Simulation summary

Task: estimate the G0W0@ωB97X-D3(BJ)//ωB97X-D3(BJ) result for gaseous AsO2Cl (name: chlorodioxoarsenic).
Answer: binding energy of occupied level 1 (counted from the highest, with levels of like energy grouped) 12.3 eV, binding energy of occupied level 2 (counted from the highest, with levels of like energy grouped) 12.7 eV, binding energy of occupied level 3 (counted from the highest, with levels of like energy grouped) 13.3 eV, binding energy of occupied level 4 (counted from the highest, with levels of like energy grouped) 13.6 eV, binding energy of occupied level 5 (counted from the highest, with levels of like energy grouped) 15.0 eV and binding energy of occupied level 6 (counted from the highest, with levels of like energy grouped) 15.1 eV

Task: estimate the G0W0@ωB97X-D3(BJ)//ωB97X-D3(BJ) result for gaseous GeH3(iPr) (name: isopropylgermane).
Answer: binding energy of occupied level 1 (counted from the highest, with levels of like energy grouped) 10.3 eV, binding energy of occupied level 2 (counted from the highest, with levels of like energy grouped) 11.9 eV, binding energy of occupied level 3 (counted from the highest, with levels of like energy grouped) 12.5 eV, binding energy of occupied level 4 (counted from the highest, with levels of like energy grouped) 12.5 eV, binding energy of occupied level 5 (counted from the highest, with levels of like energy grouped) 13.9 eV and binding energy of occupied level 6 (counted from the highest, with levels of like energy grouped) 14.4 eV

Q: What does G0W0@ωB97X-D3(BJ)//ωB97X-D3(BJ) give for gaseous SiH2(NSi2H6) (name: (disilylamido)dihydridosilicon) (remark: not checked against measurements)?
A: The binding energy of occupied level 1 (counted from the highest, with levels of like energy grouped) is 8.1 eV, the binding energy of occupied level 2 (counted from the highest, with levels of like energy grouped) is 10.4 eV, the binding energy of occupied level 3 (counted from the highest, with levels of like energy grouped) is 10.9 eV, the binding energy of occupied level 4 (counted from the highest, with levels of like energy grouped) is 12.3 eV, the binding energy of occupied level 5 (counted from the highest, with levels of like energy grouped) is 12.5 eV and the binding energy of occupied level 6 (counted from the highest, with levels of like energy grouped) is 12.8 eV.

Q: What does G0W0@ωB97X-D3(BJ)//ωB97X-D3(BJ) give for gaseous SiHClBr (name: bromochlorosilyl radical) (remark: not checked against measurements)?
A: The binding energy of occupied level 1 (counted from the highest, with levels of like energy grouped) is 9.1 eV, the binding energy of occupied level 2 (counted from the highest, with levels of like energy grouped) is 11.3 eV, the binding energy of occupied level 3 (counted from the highest, with levels of like energy grouped) is 11.7 eV, the binding energy of occupied level 4 (counted from the highest, with levels of like energy grouped) is 12.2 eV, the binding energy of occupied level 5 (counted from the highest, with levels of like energy grouped) is 12.8 eV and the binding energy of occupied level 6 (counted from the highest, with levels of like energy grouped) is 13.2 eV.

Task: estimate the G0W0@ωB97X-D3(BJ)//ωB97X-D3(BJ) result for gaseous Rh(OAc)3 (name: tris(acetato)rhodium) (remark: not checked against measurements).
Answer: binding energy of occupied level 1 (counted from the highest, with levels of like energy grouped) 9.3 eV, binding energy of occupied level 2 (counted from the highest, with levels of like energy grouped) 9.7 eV, binding energy of occupied level 3 (counted from the highest, with levels of like energy grouped) 10.8 eV, binding energy of occupied level 4 (counted from the highest, with levels of like energy grouped) 11.3 eV, binding energy of occupied level 5 (counted from the highest, with levels of like energy grouped) 12.1 eV and binding energy of occupied level 6 (counted from the highest, with levels of like energy grouped) 12.6 eV

Task: estimate the G0W0@ωB97X-D3(BJ)//ωB97X-D3(BJ) result for gaseous SbCl2(NHtBu) (name: (tert-butylamido)dichloroantimony).
Answer: binding energy of occupied level 1 (counted from the highest, with levels of like energy grouped) 9.4 eV

Task: estimate the G0W0@ωB97X-D3(BJ)//ωB97X-D3(BJ) result for gaseous V(SH) (name: (sulfanyl)vanadium) (remark: not checked against measurements).
Answer: binding energy of occupied level 1 (counted from the highest, with levels of like energy grouped) 7.0 eV, binding energy of occupied level 2 (counted from the highest, with levels of like energy grouped) 7.8 eV, binding energy of occupied level 3 (counted from the highest, with levels of like energy grouped) 8.0 eV, binding energy of occupied level 4 (counted from the highest, with levels of like energy grouped) 8.1 eV, binding energy of occupied level 5 (counted from the highest, with levels of like energy grouped) 9.0 eV and binding energy of occupied level 6 (counted from the highest, with levels of like energy grouped) 9.8 eV

Task: estimate the G0W0@ωB97X-D3(BJ)//ωB97X-D3(BJ) result for gaseous RhH(CO)3 (name: tricarbonylhydridorhodium) (remark: not checked against measurements).
Answer: binding energy of occupied level 1 (counted from the highest, with levels of like energy grouped) 8.4 eV, binding energy of occupied level 2 (counted from the highest, with levels of like energy grouped) 9.3 eV, binding energy of occupied level 3 (counted from the highest, with levels of like energy grouped) 9.6 eV, binding energy of occupied level 4 (counted from the highest, with levels of like energy grouped) 10.4 eV, binding energy of occupied level 5 (counted from the highest, with levels of like energy grouped) 11.0 eV and binding energy of occupied level 6 (counted from the highest, with levels of like energy grouped) 14.8 eV

Task: estimate the G0W0@ωB97X-D3(BJ)//ωB97X-D3(BJ) result for gaseous Ge(Me-amd)2 (name: bis(N,N'-dimethylacetamidinato)germanium).
Answer: binding energy of occupied level 1 (counted from the highest, with levels of like energy grouped) 7.3 eV, binding energy of occupied level 2 (counted from the highest, with levels of like energy grouped) 7.6 eV, binding energy of occupied level 3 (counted from the highest, with levels of like energy grouped) 9.8 eV, binding energy of occupied level 4 (counted from the highest, with levels of like energy grouped) 10.8 eV, binding energy of occupied level 5 (counted from the highest, with levels of like energy grouped) 11.6 eV and binding energy of occupied level 6 (counted from the highest, with levels of like energy grouped) 13.1 eV

Q: What does G0W0@ωB97X-D3(BJ)//ωB97X-D3(BJ) give for gaseous tBuCl (name: tert-butyl chloride)?
A: The binding energy of occupied level 1 (counted from the highest, with levels of like energy grouped) is 10.9 eV, the binding energy of occupied level 2 (counted from the highest, with levels of like energy grouped) is 12.5 eV, the binding energy of occupied level 3 (counted from the highest, with levels of like energy grouped) is 12.7 eV, the binding energy of occupied level 4 (counted from the highest, with levels of like energy grouped) is 13.6 eV, the binding energy of occupied level 5 (counted from the highest, with levels of like energy grouped) is 14.4 eV and the binding energy of occupied level 6 (counted from the highest, with levels of like energy grouped) is 15.7 eV.